Simulation summary

Sc3NbAl8 (space group R3m) was studied in r2SCAN, where its field gradient Vzz (Nb) equals 0.27 ×10²¹ V/m², its field gradient's asymmetry (Nb) equals 0.00, its quadrupole coupling size (Nb) equals 2.09 MHz and its highest NQR line (Nb) equals 0.349 MHz.
NdRu3B2 (space group P6/mmm) was studied in r2SCAN, where its mean Bader charge (Nd) equals 1.48 e, its mean Bader charge (Ru) equals -0.28 e and its mean Bader charge (B) equals -0.32 e.
Within r2SCAN, TaNb6Rh2 (space group C2/m) is found to have a resistivity times mean free path along worst axis of 13.6 ×10⁻¹⁶ Ω m².
PbCoTc2O8 (space group C2/m) was studied in HSE06, where its computed least direct gap equals 1.04 eV.
Within r2SCAN+rVV10, C16H15FN4O (space group P-1) is found to have a distance to the next valence band of 0.15 eV.
Within r2SCAN, Mg2InGa3 (space group C2/c) is found to have an absorption of a small sphere in water (400 to 700 nm) of 4.2 μm²/μm³ and an absorption of a small sphere in water (700 to 1350 nm) of 1.1 μm²/μm³.
Ti6TaIn3 (space group P21/m) was studied in r2SCAN, where its net moment equals 0.22 μB/atom.
K2SrNpBr8 (space group P2/m) was studied in r2SCAN+rVV10, where its hole mass (at 18° from the normal to the ab plane) equals 13 m_e and its hole mass (at 18° from a) equals 18 m_e.
Within r2SCAN, Ti2AlSn (space group P4/mmm) is found to have a states at the Fermi level per eV per atom of its element (Ti 3d) of 0.96, a states at the Fermi level per eV per atom of its element (Al 3p) of 0.12, a states at the Fermi level per eV per atom of its element (Sn 5s) of 0.015 and a states at the Fermi level per eV per atom of its element (Sn 5p) of 0.11.
Within r2SCAN, TbPaGe2O8 (space group I-4m2) is found to have an electrons per atom (filled shells, Ge 4s) of 0.6, a band centre from the valence band top (filled shells, Ge 4s) of -6.51 eV, an electrons per atom (filled shells, Ge 4p) of 0.9, a band centre from the valence band top (filled shells, Ge 4p) of -3.57 eV, an electrons per atom (filled shells, O 2p) of 4.9 and a band centre from the valence band top (filled shells, O 2p) of -1.86 eV.
Within r2SCAN, Cs2Pb(SO4)2 (space group R-3m) is found to have a field gradient Vzz (S) of -1.18 ×10²¹ V/m², a field gradient's asymmetry (S) of 0.00, a quadrupole coupling size (S) of 1.98 MHz and a highest NQR line (S) of 0.988 MHz.
Within r2SCAN+rVV10, C8H10N4O2 (space group P21/c) is found to have an energy of formation of -0.14 eV/atom.